DFT results

Task: estimate the PBEsol ΔSCF on r2SCAN+rVV10 geometries result for a surface Al atom (bonded to 3 N, and to F of the adsorbate; 1.8 Å below the adsorbate-free surface's top heavy atom) beside intact adsorbed HF on AlN(0001) with a 3:4 ratio of adsorbed F to top-layer Al (adsorbate coverage of 1.00 per nm²) (remark: its lab check passed, but had no case like this; the slab has an unscreened polarization field; partly dissociated, with a bond stretched by over 18%; the slab's own field lowers the top's lines by roughly 0.55 eV against the substrate's; a bond of the surface opens).
Answer: aluminum 2p3/2 core-electron binding energy shift (ΔCEBE) from the same level in the substrate 0.39 eV

Q: What does HSE06 ΔSCF on r2SCAN+rVV10 geometries give for a surface Al atom (bonded to 4 O, and to Cl of the adsorbate; 1.0 Å below the adsorbate-free surface's top heavy atom) beside reacted ZrCl4 (split into Cl3Zr (on Al and O) and Cl (on Al)) on pristine am-Al₂O₃ surface (adsorbate coverage of 0.90 per nm²) (remark: its lab check passed, but had no case like this; one small patch, and a learned potential made the glass; other products may be lower)?
A: The aluminum 2p3/2 core-electron binding energy shift (ΔCEBE) from the same level in the substrate is 0.35 eV.